GaV2O4 (space group I41/amd) / r²SCAN+U / bulk modulus: 206 GPa